LiAgAl2TeSe3 [Cm]; r2SCAN meta-GGA; CBM effective mass 0.22 m_0
ordered CuGa0.5Al0.5Te2 [No. 121]; GGA-PBEsol (remark: doubtful: the gap is so narrow that the bands may be inverted); CBM effective mass 0.17 m_0
Cd4MgBeS2Se4 [No. 8]; SCAN+rVV10; CBM effective mass 0.15 m_0
CsRbCaI4 [No. 107]; HLE17; CBM effective mass 0.90 m_0
ordered In0.5Ga1.5STe2 [No. 1]; TASK; CBM effective mass 0.38 m_0
MgCdZnSe3 [P1]; vdW-DF2; CBM effective mass 0.10 m_0
Cs2TeI3Cl3 [No. 42]; GGA-PBEsol; CBM effective mass 0.40 m_0
InGaSe3 [P21/m]; rVV10 (remark: doubtful: the gap is so narrow that the bands may be inverted); CBM effective mass 0.10 m_0
BeZnS2 [No. 115]; r2SCAN meta-GGA; CBM effective mass 0.41 m_0
ordered Sc2S0.5Se0.5Te2 [No. 6]; r2SCAN+D3(BJ) (remark: doubtful); CBM effective mass 0.59 m_0
HfAuIn [F-43m]; TASK; CBM effective mass 0.38 m_0
CoGa2Se4 [No. 121]; HSE06 hybrid DFT (remark: doubtful); CBM effective mass 0.27 m_0
PbCuAgGeS3Se [No. 1]; TASK; CBM effective mass 0.50 m_0
KMg2Cd2As3 [No. 166]; r2SCAN meta-GGA; CBM effective mass 0.07 m_0
NaCdP [No. 216]; HSE06 hybrid DFT; CBM effective mass 0.07 m_0
In2SnSi3O11 [No. 1]; rVV10; CBM effective mass 0.46 m_0
Cs4OBrI [No. 107]; optB88-vdW; CBM effective mass 0.35 m_0
SnPbGe4S2Te4 [Cm]; GGA-PBEsol; CBM effective mass 0.21 m_0
BaTa2O6 [No. 55]; HISS; CBM effective mass 1.47 m_0
Rb2NaInI4 [No. 10]; r2SCAN meta-GGA; CBM effective mass 0.55 m_0
PoGa2Se4 [No. 87]; r2SCAN meta-GGA; CBM effective mass 0.27 m_0
TlTaF6 [No. 225]; DFT-LDA; CBM effective mass 2.54 m_0
CdHgZn4Se2Te4 [C2]; DFT-LDA (remark: doubtful: the gap is so narrow that the bands may be inverted); CBM effective mass 0.04 m_0
Cd4SSe2Te [P-4m2]; TASK; CBM effective mass 0.15 m_0
Rb5CuO2Te [No. 123]; LAK; CBM effective mass 0.68 m_0
MgGa2Te3Se [No. 1]; GGA-PBEsol (remark: doubtful); CBM effective mass 0.37 m_0
Na2InAsIBr5 [No. 1]; r2SCAN meta-GGA (remark: doubtful); CBM effective mass 0.77 m_0
Ba2Sn3O8 [No. 12]; GGA-PBEsol; CBM effective mass 0.37 m_0
ordered Ba0.5Sr0.5ZrO3 [No. 44]; r2SCAN meta-GGA; CBM effective mass 0.67 m_0
half-Heusler VCoGe; mTASK; CBM effective mass 0.47 m_0
LiScRhAs [No. 216]; LDA+SOC; CBM effective mass 0.44 m_0
ordered TiPtGe0.5Si0.5 [No. 160]; r2SCAN meta-GGA; CBM effective mass 0.56 m_0